Calculated properties

[DFT-r2SCAN] ScMg2Ag (#139): reflectance at a wavelength of 450 nm = 53 %, reflectance at a wavelength of 550 nm = 59 %, reflectance at a wavelength of 633 nm = 63 %, reflectance at a wavelength of 650 nm = 62 %
[DFT-r2SCAN] YCo2Al (#51): reflectance at a wavelength of 450 nm = 56 %, reflectance at a wavelength of 550 nm = 52 %, reflectance at a wavelength of 633 nm = 56 %, reflectance at a wavelength of 650 nm = 56 %
[DFT-r2SCAN] Y2Ag2Al3 (Cmcm): reflectance at a wavelength of 450 nm = 44 %, reflectance at a wavelength of 550 nm = 54 %, reflectance at a wavelength of 633 nm = 52 %, reflectance at a wavelength of 650 nm = 51 %
[DFT-r2SCAN] Mn2GaN (#194): reflectance at a wavelength of 450 nm = 48 %, reflectance at a wavelength of 550 nm = 52 %, reflectance at a wavelength of 633 nm = 54 %, reflectance at a wavelength of 650 nm = 55 %
[DFT-r2SCAN] Ca2Pd6Ge (R-3m): reflectance at a wavelength of 450 nm = 57 %, reflectance at a wavelength of 550 nm = 55 %, reflectance at a wavelength of 633 nm = 55 %, reflectance at a wavelength of 650 nm = 55 %
[DFT-r2SCAN] Sc5Sn2Si2 (#64): reflectance at a wavelength of 450 nm = 44 %, reflectance at a wavelength of 550 nm = 45 %, reflectance at a wavelength of 633 nm = 46 %, reflectance at a wavelength of 650 nm = 46 %
[DFT-r2SCAN] Sc3Mg7 (#12): reflectance at a wavelength of 450 nm = 60 %, reflectance at a wavelength of 550 nm = 60 %, reflectance at a wavelength of 633 nm = 62 %, reflectance at a wavelength of 650 nm = 62 %
[DFT-r2SCAN] Ba2Ir3As4 (#69): reflectance at a wavelength of 450 nm = 45 %, reflectance at a wavelength of 550 nm = 44 %, reflectance at a wavelength of 633 nm = 42 %, reflectance at a wavelength of 650 nm = 41 %